DFT results

* V5W4Ru (P4/mmm), (101) surface, 8.9 Å film: BEEF-vdW N(E) within ~0.2 eV of E$_F$ 1.018 states/eV per atom
* hexagonal Zn$_6$AgPd$_2$ (P$\bar{6}$2m), (10$\bar{1}$0) surface, film thickness 19.2 Å: r²SCAN+SOC N(E) within ~0.2 eV of E$_F$ 0.309 states/eV per atom
* MgCd2SSe2 (Imm2), (100) surface, 12.6 Å film: HSE12 theoretical lowest direct band-gap energy E$_{dir}$ 3.023 eV
* orthorhombic Pd$_6$Pt$_2$V (Fmmm), neutral vanadium-on-Pd antisite (next to 8 Pd, 3 Pt and 1 V), 27-atom host supercell: PBEsol N(E) within ~0.4 eV of E$_F$ 0.991 states/eV per atom
* monoclinic VCl$_3$ (C2/m), nanosheet, 2L: rVV10 N(E) within ~0.2 eV of E$_F$ 0.855 states/eV per atom, spin polarisation in the vicinity of the Fermi level 100 %, maximum spin magnetic moment on a single atom 1.779 μ_B
* tetragonal AlPd$_7$Ge$_2$ (I4/mmm), (100) surface, film thickness 6.0 Å: r2SCAN N(E) within ~0.2 eV of E$_F$ 0.385 states/eV per atom
* gamma-GaSe, point defect Sc$_{Ga}$ (site 2 of 2), on 1 of 14 sublattice sites: HSE06+D3(BJ) (remark: doubtful: it includes the strain energy of another functional's geometry) energy of substitution -0.96 eV
* MgSc5Pt4 (P4/mmm), (101) surface, 9.8 Å film: HSE12s theoretical energy band gap 0.00 eV
* monoclinic NiPS (P2$_1$/c), (010) surface, film thickness 8.2 Å: r2SCAN γ$_{surf}$ 0.53 J/m²
* K₄ZnSb₂(112̄0) (R3̄m), 5.9-Å-thick slab: HSE06 γ$_{surf}$ 0.21 J/m²
* Si3CGe2 (P3m1), neutral Ge vacancy (site 2 of 2), 24-atom cell: LDA N(E) within ~0.4 eV of E$_F$ 0.259 states/eV per atom
* tetragonal ZnTi$_2$Zr$_3$ (P4/mmm), (110) surface, film thickness 6.4 Å: LDA (remark: doubtful: it includes the strain energy of another functional's geometry) γ$_{surf}$ 1.71 J/m²
* orthorhombic Sn$_2$CuNi (Pmma): LDA N(E) within ~0.4 eV of E$_F$ 0.488 states/eV per atom
* Cd4ZnS4Te (R3m), (11-20) surface, 4.1 Å film: HSE06 theoretical lowest direct band-gap energy E$_{dir}$ 3.120 eV
* monoclinic GaIn$_7$Te$_2$Se$_6$ (Pm), neutral point defect V$_{Se}$ (site 3 of 6), 32-atom host supercell, chemical potentials taken from the elemental phases: MACE-MPA-0+D3(BJ) (machine-learned potential) defect formation energy 2.49 eV
* TaVP2O10 (P4mm): vdW-DF3-opt2 electron effective mass 1.63 m_0